Calculated properties

Ag2MnCl5 [P1] by PBEsol+DMFT -> largest persistent d-electron local moment in the paramagnet 4.034 Bohr magnetons, max. instantaneous d moment 4.124 Bohr magnetons
Cu2ZnSnS4 [I-42m], Rh substituting for Zn, 1 in 4 by DFT-PBEsol -> calculated occupied-unoccupied gap 0.000 eV
MnFe4PdNi4 [P4mm], point defect Co_Ni (site 3 of 4), 25% Co doping by DFT-PBEsol -> lattice parameter along the a axis 2.576 Å, length of lattice vector c 17.30 Å, average distance from the dopant site to its 12 nearest neighbors 2.487 Å, change in average atomic volume 0.483 %
ordered ReO3-type FeZrF6 by DFT-PBEsol -> density of states N(E) averaged over approximately EF ± 0.4 eV 0.504 states/eV per atom, spin polarization near EF -100 %, largest atomic spin magnetic moment 3.562 Bohr magnetons
CoPdNi [C2/m] by EAM (force field) (remark: without LO-TO splitting) -> highest optical phonon frequency at Γ 272 cm^-1
USiS [P4/nmm], neutral point defect v_Si, 24-atom supercell, referenced to the pure elements by PBEsol+D4 (remark: doubtful: it includes the strain energy of another functional's geometry) -> formation enthalpy 2.5 eV
Ba2NiB2O6(100) slab [C2/m], 12.3-Å-thick slab by AM05 (remark: doubtful: it includes the strain energy of another functional's geometry) -> γ_surf 0.7 J/m²
ordered Ba0.5Sr0.5, thin film exposing the (10-10) face, slab thickness of about 11 Å by DFT-r2SCAN -> density of states N(E) averaged over approximately EF ± 0.2 eV 1.656 states/eV per atom